{"compound": "the reaction ZrI4* + AlI2* → AlI3* + ZrI3* on Al-terminated D023-ZrAl3(110)", "method": "RPBE//rev-vdW-DF2", "remark": "only an estimate, as no saddle converged; further bonds break past the saddle", "E_act vs. separately adsorbed reactants [eV]": 0.65}
{"compound": "the reaction Mo(acac)2* + O* → Mo(acac)* + CH3C(O)2CHC(CH3)O* on Mo(111)", "system": "acac: acetylacetonate", "method": "r2SCAN+rVV10//rev-vdW-DF2", "remark": "the same calculation in rev-vdW-DF2 missed its lab check", "E_act vs. separately adsorbed reactants [eV]": 1.51}
{"compound": "reaction MoBr₄* + Si* → MoBr₃* + SiBr* on Si-terminated tetragonal MoSi₂(112) precovered with 16.9 Si per nm²", "system": "supercell area of 1.24 nm²", "method": "optB88-vdW//rev-vdW-DF2", "remark": "the same calculation in rev-vdW-DF2 missed its lab check on clean surfaces' barriers; the surface itself rearranges; the layer rearranges into a lower form than its reference; an adsorbed state may be short-lived; the layer has a lower arrangement that the search missed", "E_act vs. separately adsorbed reactants [eV]": 0.35}
{"compound": "elementary step Ir(CH₂CHCH₂)₃* + O* ⟶ Ir(CH₂CHCH₂)₂(CH₂CHCH)* + OH* on O-precovered Ir(111) at 5.0 O per nm²", "system": "supercell area of 1.61 nm²", "method": "rev-vdW-DF2", "remark": "this method missed its lab check on clean surfaces' barriers; the barrier may be too high, as the path starts above the reactants' lowest state", "E_act vs. separately adsorbed reactants [eV]": 1.19}
{"compound": "the reaction H2O* + O* → 2 OH* on Rh(211) precovered with 7.5 O per nm²", "system": "1.07 nm² cell", "method": "optB88-vdW//rev-vdW-DF2", "remark": "the same calculation in rev-vdW-DF2 missed its lab check on clean surfaces' barriers; the layer rearranges into a higher form than its reference, and a lower one may exist", "E_act vs. separately adsorbed reactants [eV]": 0.21, "activation energy of the reverse reaction from the separately adsorbed products [eV]": 0.92, "ΔETS relative to the clean surface (gas-phase reference for both) [eV]": 1.29}
{"compound": "conversion of adsorbed Al(CH₃)₃Cl and adsorbed NiCl into adsorbed Al(CH₃)₂Cl and adsorbed Ni(CH₃)Cl on Al-terminated Ni₂Al₃(101̄1)", "method": "optB88-vdW//rev-vdW-DF2", "remark": "the same calculation in rev-vdW-DF2 missed its lab check; the barrier may be far too high, as the path may not begin at the reactant's lowest pose; only an estimate, as no saddle converged", "E_act vs. separately adsorbed reactants [eV]": 1.54}
{"compound": "the reaction Al(C2H5)* + H* → Al* + C2H6* on Al/Ru-terminated RuAl(110)", "method": "r2SCAN+rVV10//rev-vdW-DF2", "remark": "the same calculation in rev-vdW-DF2 missed its lab check; the slab's lower magnetic state isn't used", "E_act vs. separately adsorbed reactants [eV]": 1.80}
{"compound": "elementary step TiBr₄(ads) + SiI₃(ads) → TiBr₃(ads) + SiBrI₃(ads) on Si/Ti-terminated C54 TiSi₂(131) (a < b < c axis setting)", "method": "rev-vdW-DF2", "remark": "this method missed its lab check; a reactant or product has no intact minimum; further bonds break past the saddle", "E_act vs. separately adsorbed reactants [eV]": 1.01}